Computed values

Sr4ZnIn3(110) slab [P4/mmm, no. 123], 13.9 Å film; SOGGA (remark: doubtful: it includes the strain energy of another functional's geometry); surface energy per unit area: 0.6 J/m2
CuGa2AsSe2(010) slab [Cmc21, no. 36], 10.3 Å film; DFT (PBEsol); surface energy per unit area: 0.3 J/m2
Sc5As4S(100) slab [I4/m, no. 87], 8.5 Å film; DFT (PBEsol); surface energy per unit area: 1.1 J/m2
Mg3Y3Cu2Ga [P-62m], (10-10) surface, 12.9 Å film; HISS (remark: doubtful: it includes the strain energy of another functional's geometry); surface energy per unit area: 1.3 J/m2
PdAuIn4(101) slab [P4/mmm, no. 123], 14.9 Å film; r2SCAN meta-GGA; surface energy per unit area: 0.8 J/m2
ordered Cd0.8Zn0.2S0.8Te0.2(100) slab [Imm2, no. 44], 8.3 Å film; r2SCAN+rVV10; surface energy per unit area: 0.5 J/m2
ordered Ga0.75Al0.25P0.25As0.75(11-20) slab [P3m1, no. 156], 5.9 Å film; r2SCAN meta-GGA; surface energy per unit area: 0.7 J/m2
MnPd3Ga2(110) slab [P4/mmm, no. 123], 8.9 Å film; HSE06 hybrid DFT (remark: doubtful: it includes the strain energy of another functional's geometry); surface energy per unit area: 1.0 J/m2
Mg2Cu [Fddd], (010) surface, 8.9 Å film; BEEF-vdW (remark: doubtful: it includes the strain energy of another functional's geometry); surface energy per unit area: 1.0 J/m2
TiRuSi(010) slab [Pnma, no. 62], 5.9 Å film; r2SCAN+D3(BJ)+SOC (remark: doubtful: it includes the strain energy of another functional's geometry); surface energy per unit area: 3.0 J/m2
Ti7Co6(10-11) slab [R-3m, no. 166], 12.5 Å film; r2SCAN meta-GGA; surface energy per unit area: 2.7 J/m2
In3PAs2 [P-3m1], (10-10) surface, 6.8 Å film; HISS (remark: doubtful: it includes the strain energy of another functional's geometry); surface energy per unit area: 0.5 J/m2
CrMnAl(100) slab [I4mm, no. 107], 5.7 Å film; r2SCAN meta-GGA (remark: doubtful: it includes the strain energy of another functional's geometry); surface energy per unit area: 2.7 J/m2
TaNb4CN4 [I4mm], (110) surface, 6.6 Å film; HSE06 hybrid DFT (remark: doubtful: it includes the strain energy of another functional's geometry); surface energy per unit area: 1.6 J/m2
Zr4Al [I4/m], (001) surface, 8.5 Å film; r2SCAN+rVV10 (remark: doubtful: it includes the strain energy of another functional's geometry); surface energy per unit area: 1.8 J/m2
Ca2ZnNAs(100) slab [P21/m, no. 11], 12.7 Å film; SevenNet-0 (machine-learned potential); surface energy per unit area: 0.6 J/m2
TaGe [P213], (001) surface, 7.6 Å film; r2SCAN meta-GGA; surface energy per unit area: 2.0 J/m2
VInF3(110) slab [C2/m, no. 12], 11.1 Å film; DFT (PBEsol); surface energy per unit area: 0.3 J/m2
CoPtSi(110) slab [F-43m, no. 216], 9.6 Å film; r2SCAN meta-GGA (remark: doubtful: it includes the strain energy of another functional's geometry); surface energy per unit area: 2.1 J/m2
YIrGa(001) slab [Pnma, no. 62], 7.7 Å film; DFT-LDA (remark: doubtful: it includes the strain energy of another functional's geometry); surface energy per unit area: 1.9 J/m2
Pt2PdNi4 [R3m], (11-20) surface, 6.6 Å film; DFT (PBEsol); surface energy per unit area: 2.2 J/m2
rock-salt neodymium phosphide(001) slab, 5.8 Å film; BLYP+U (remark: doubtful: it includes the strain energy of another functional's geometry); surface energy per unit area: 1.0 J/m2
Be3ZnO4(100) slab [I-42m, no. 121], 8.0 Å film; r2SCAN+D3(BJ)-ATM; surface energy per unit area: 3.4 J/m2
gallium niobate(110) slab [I41md, no. 109], 7.0 Å film; r2SCAN+rVV10; surface energy per unit area: 1.2 J/m2